Computed values

- HfZrNi4 in P-3m1: DFT (r2SCAN) formation energy -0.41 eV per atom
- CaHfO3 in R-3: hybrid DFT (HSE06) (remark: doubtful: it includes the strain energy of another functional's geometry) formation energy -3.54 eV per atom; vs observed: CaHfO3 (Pnma): formation enthalpy -425.1 kcal/mol (298 K)
- Ti4IrNiAl6 in Imm2: DFT (PBEsol) formation energy -0.52 eV per atom
- YScIn2N4 in R3m: SevenNet-l3i5 (machine-learned potential) formation energy -0.78 eV per atom
- In2AlF6 in C2/m: hybrid DFT (HSE06) (remark: doubtful: it includes the strain energy of another functional's geometry) formation energy -2.80 eV per atom
- BaLaFeTaO6 in I-4: MS2 formation energy -2.87 eV per atom
- LaIrGe2 in Cmcm: BEEF-vdW (remark: doubtful: it includes the strain energy of another functional's geometry) formation energy -0.78 eV per atom
- HfZrCo4 in P-3m1: DFT (r2SCAN) formation energy -0.25 eV per atom